Simulation summary

PtSn₃O₅ in P2₁/c, #14; r²SCAN+rVV10; formation energy -1.7 eV per atom
MnZn2Ga2P4 in P-421m; r²SCAN+rVV10; crystal density 4.44 g/cm³; E_compound − E_competing phases 13 meV atom⁻¹; E_coh per atom 3.43 eV per atom
NiPd₂Zn in P4/mmm, #123; r2SCAN; crystal density 10.46 g/cm³; E_compound − E_competing phases 74 meV atom⁻¹; E_coh per atom 3.87 eV per atom; D(EF) 0.41 per eV per atom
NaCoF₃ in Cmcm, #63; r²SCAN+U; formation energy -2.6 eV per atom
Fe₂O(AsO₄) in P2₁/c, #14; a test of r²SCAN+U's magnetic order (no splitting calculated); HSE06 mean altermagnetic band splitting 0.000 eV
tetragonal SnO, spin polarisation off; r²SCAN+rVV10; formation energy -1.4 eV per atom [lab value: SnO (P4/nmm): formation enthalpy -285.8 kJ/mol (298 K)]
WNF in P3; r2SCAN; largest atom-resolved magnetic moment 0.61 Bohr magnetons; net magnetization 0.00 T; absolute DOS spin polarization at EF 32 %
LiGa₄PbAs₃ in P4̄3m, #215; r2SCAN; atomic volume 23 A^3/atom